DFT results

Crystal, Symmetry, Case, Method, Result, experiment
PuAl3, Pm-3m, -, GGA-PBEsol, density of states N(E) averaged over approximately E_F ± 0.4 eV 1.075 states/eV per atom, -
MnRh, Pm-3m, magnetic ordering: UUD, EV93, density of states N(E) averaged over approximately E_F ± 0.4 eV 0.926 states/eV per atom; electron spin polarization in an energy window around E_F 13.05 %; largest local spin magnetic moment μ_spin 3.600 μB, "MnRh (tetragonal CuAu (L1_0) type, P4/mmm): ordered moment 2.3 μB (for Mn, 77 K, neutron diffraction)"
FeMoSe4, P2/c, -, GGA-PBEsol, density of states N(E) averaged over approximately E_F ± 0.4 eV 0.560 states/eV per atom; VRH shear modulus G 77.12 GPa; isotropic Young's modulus in the Voigt–Reuss–Hill (VRH) scheme 189.8 GPa; Poisson's ratio ν_H in the Hill approximation 0.230; longitudinal sound speed in the polycrystalline material 5.495 km/s; transverse sound velocity v_t of the polycrystalline aggregate 3.253 km/s, -
Co2AgCu, I-4m2, -, GGA-PBEsol, density of states N(E) averaged over approximately E_F ± 0.4 eV 0.828 states/eV per atom; electron spin polarization in an energy window around E_F -54.27 %; largest local spin magnetic moment μ_spin 1.595 μB; energy relative to the ordered P4mm structure 11.72 meV atom⁻¹, -
NbCrMo2C2N2, P-3m1, "uniaxial [11-20] strain of +3%, laterally clamped", GGA-PBEsol, density of states N(E) averaged over approximately E_F ± 0.4 eV 0.424 states/eV per atom; strain energy per atom 15.04 meV atom⁻¹; longitudinal stress in uniaxial tension (+) or compression (−) 16.22 GPa, -
Mo4Mn5CrFe2, C2/m, -, GGA-PBEsol, density of states N(E) averaged over approximately E_F ± 0.4 eV 1.238 states/eV per atom; VRH shear modulus G 137.9 GPa; isotropic Young's modulus in the Voigt–Reuss–Hill (VRH) scheme 359.5 GPa; Poisson's ratio ν_H in the Hill approximation 0.303; longitudinal sound speed in the polycrystalline material 7.167 km/s; transverse sound velocity v_t of the polycrystalline aggregate 3.808 km/s, -
Mo2CrRuN4, P-3m1, P-3m1 order with 9% unlike pairs, optB86b-vdW, density of states N(E) averaged over approximately E_F ± 0.4 eV 0.710 states/eV per atom, -
Ca4V3O10, I4/mmm, in the Sr4V3O10 lattice, GGA-PBEsol, density of states N(E) averaged over approximately E_F ± 0.4 eV 0.327 states/eV per atom; electron spin polarization in an energy window around E_F 20.68 %; largest local spin magnetic moment μ_spin 0.406 μB, -
C14H8AuP6O2, P-1, at 3 GPa, HSE06+D3(BJ), density of states N(E) averaged over approximately E_F ± 0.4 eV 0.069 states/eV per atom, -
Sr2NiO3Br, P4/nmm, on the lattice of Sr2NiO3Cl, HSE, density of states N(E) averaged over approximately E_F ± 0.4 eV 0.126 states/eV per atom; electron spin polarization in an energy window around E_F 74.89 %; largest local spin magnetic moment μ_spin 1.029 μB, -
Zr5Al4, P63/mcm, -, r²SCAN+D3(BJ)-ATM, density of states N(E) averaged over approximately E_F ± 0.4 eV 0.772 states/eV per atom, -
TaMo6Cr, C2/m, C2/m-ordered, HSE12s, density of states N(E) averaged over approximately E_F ± 0.4 eV 0.403 states/eV per atom, -
AuCu2GaS4, C2, -, r²SCAN, density of states N(E) averaged over approximately E_F ± 0.4 eV 0.577 states/eV per atom; energy relative to the ordered I-42m structure -1.230 meV atom⁻¹, -
NiGa2S4, C2/m, -4.5% (001) biaxial strain, LDA (VWN), density of states N(E) averaged over approximately E_F ± 0.4 eV 0.395 states/eV per atom; largest local spin magnetic moment μ_spin 0.458 μB, -
Ti3NbAl12, Im-3m, -, r²SCAN, density of states N(E) averaged over approximately E_F ± 0.4 eV 0.538 states/eV per atom, -
WMoRuCo5, C2, -0.8% uniaxial strain along [010], optPBE-vdW, density of states N(E) averaged over approximately E_F ± 0.4 eV 0.918 states/eV per atom, -